Computed values

PBE0-D3(BJ) on r²SCAN+rVV10 geometries run on amorphous SiO2 of low density, one Xe atom, at one cell's bottleneck, in a ring of 8 Si and 8 O atoms, centred 2.7 Å from the nearest atom of the undisturbed glass, closest contact Xe to O 3.03 Å (remark: not checked against measurements; the glass is a bond-switching model) finished: barrier to permeation (highest point of the easiest path through the glass, relative to the free gas) = 0.36 eV, barrier to diffusion (highest point of the easiest path through the glass, relative to the lowest site) = 0.80 eV
r²SCAN+rVV10 run on organosilicate glass (SiCOH) with CH3/Si = 2/3 (Si27C18O45H54 model), one HF molecule, single-cell bottleneck, center-to-nearest-atom distance 1.94 Å in the pristine glass, closest approach 2.08 Å between H and O (remark: not checked against measurements; the glass is a bond-switching model; one of the path's saddles is unconfirmed, so the barrier may be too low; a lower path may be missing) finished: barrier to permeation (highest point of the easiest path through the glass, relative to the free gas) = -0.21 eV, barrier to diffusion (highest point of the easiest path through the glass, relative to the lowest site) = 0.36 eV, zero-point correction to the barrier to permeation = 0.04 eV